Simulation summary

Task: estimate the r²SCAN+rVV10 result for PmScSiO5 (C2/c) (remark: 4f moments left out).
Answer: magnetic moment 0.0 μB/atom

Q: What does r²SCAN give for Li3Sc4Cu4BeGa3 (R3m)?
A: The volume per atom is 15 Å³/atom.

Task: estimate the PBEsol result for VMo3N4 (P63mc).
Answer: E_form -0.8 eV per atom

Q: What does r²SCAN+U give for Li2NiMn(PO4)2 (P21/m)?
A: The volume per atom is 10 Å³/atom.

Task: estimate the r²SCAN result for SrPtAs2O5 (P21/c).
Answer: volume per atom 17 Å³/atom

Task: estimate the r²SCAN result for NaCaNi2Ti8N12 (C2/m) (remark: the magnetic order is undecided).
Answer: magnetic moment 0.1 μB/atom

Q: What does r²SCAN+rVV10 give for LaMg2MnGaP4 (Pnma)?
A: The E_form is -0.8 eV per atom.

Q: What does r²SCAN give for SrTiO2(TeO3) (P21/c)?
A: The volume per atom is 16 Å³/atom.

Q: What does r²SCAN give for Ta7B2 (Pmmn)?
A: The E_form is -0.4 eV per atom.

Q: What does r²SCAN give for FePd2Se2 (Ibam)?
A: The mass per unit volume is 8.49 g/cm³, the energy relative to competing phases is 90 meV/atom, the cohesive energy per atom is 3.84 eV per atom and the N(EF) is 0.47 per eV per atom.

Task: estimate the r²SCAN+rVV10 result for NbAsO3 (P21).
Answer: E_form -2.2 eV per atom

Task: estimate the r²SCAN+rVV10 result for SnMo3SiN5 (P-62m).
Answer: magnetic moment 0.0 μB/atom